First-principles data

With r²SCAN on r²SCAN+rVV10 geometries, we obtain for a surface N atom (bonded to 2 Si, and to C of the adsorbate; 0.4 Å below the adsorbate-free surface's top heavy atom) beside intact adsorbed CO on bare β-Si3N4(0001) (coverage 0.67 per nm²) (remark: the surface is metastable, as it has a lower form; less sure, as electrons probably drifted into a level that the hole pulls down) a Bader charge of N (with the core hole, counting its charge) of -1.53 e.